Computed values

Calculations on LaGeSe3 [P21/c] with r2SCAN+rVV10 yield a bulk modulus B of 46 GPa.

With r2SCAN+rVV10, we obtain for ordered Ba0.8Sr0.2O [I4/m, tetragonal] a bulk modulus B of 81 GPa.

Calculations on ZnAlCrO4 [P4122] with r2SCAN+U yield a bulk modulus B of 205 GPa.

Calculations on CsNiAsO4 [R-3] with r2SCAN+U yield a bulk modulus B of 51 GPa.

Calculations on Sc2Mg2Co [I4/mmm, tetragonal] with r2SCAN+rVV10 yield a bulk modulus B of 61 GPa.

Calculations on Li3Cu2W4O16 [P1] with r2SCAN+U yield a bulk modulus B of 86 GPa.

With DFT-r2SCAN, we obtain for BaIn2Ge2 [P-3m1, trigonal] a bulk modulus B of 46 GPa.

Calculations on NbSn [P213, cubic] with DFT-r2SCAN yield a bulk modulus B of 141 GPa.